Simulation summary

crystal  system  method  Sb–O(ligand) distance (mean) [Å]  mean bond length ⟨Sb–OH⟩ [Å]  H-bond count with outer waters (solute as donor)  H-bond count with outer waters (solute as acceptor)
aqueous [Sb(HO2)(OH)5]⁻  octahedral, singlet, ligand bound by 1 O, protonated at O; ligand, in any protonation state: peroxide  B3LYP-D4/C-PCM with 12 explicit outer waters  2.072  2.015  5  7